First-principles data

| formula | space group | case | method | remark | result |
|---|---|---|---|---|---|
| hexagonal BN | - | B_{N}–B_{N} pair, at the measured lattice, charge -1, spin 1/2, about Cs symmetry, nucleus: B with 3 N at 1.45 to 1.47 Å, 3.1 Å from the atom with the most spin, mean of 2 alike | PBEsol on HSE06 geometries | - | ¹¹B isotropic HFCC 0.70 MHz; ¹¹B anisotropic hyperfine constant b (A∥ = a + 2b) 1.10 MHz; e²qQ/h for ¹¹B 3.35 MHz; Voronoi atomic spin population ρ 0.016 electrons |
| diamond (C) | - | O_{C}–B_{C} pair, charge 0, spin 1/2, about Cs symmetry, nucleus: B with 3 C at 1.56 to 1.58 Å and 1 O at 1.58 Å, part of the defect, 2.81 Å from the atom with the most spin | HSE06 | in a test radical the isotropic part was over 25% off the all-electron value | ¹¹B isotropic HFCC 0.22 MHz; ¹¹B anisotropic hyperfine constant b (A∥ = a + 2b) 1.19 MHz |
| wurtzite AlN | - | Ca_{Al}–B_{Al} pair, charge 0, spin 1/2, about Cs symmetry, nucleus: B with 3 N at 1.44 to 1.54 Å, part of the defect, 2.84 Å from the atom with the most spin | PBEsol on HSE06 geometries | - | ¹¹B isotropic HFCC 1.44 MHz; ¹¹B anisotropic hyperfine constant b (A∥ = a + 2b) 0.56 MHz; e²qQ/h for ¹¹B 3.14 MHz; Voronoi atomic spin population ρ 0.002 electrons |
| beta-Si₃N₄ | P6₃/m | Hf_{Si}–B_{Si} pair, charge 0, spin 1/2, about Cs symmetry, nucleus: B with 4 N at 1.56 to 1.69 Å, part of the defect, 1.59 Å from the atom with the most spin | PBEsol on HSE06 geometries | - | ¹¹B isotropic HFCC -11.8 MHz; ¹¹B anisotropic hyperfine constant b (A∥ = a + 2b) 1.38 MHz; e²qQ/h for ¹¹B -0.66 MHz; Voronoi atomic spin population ρ -0.006 electrons |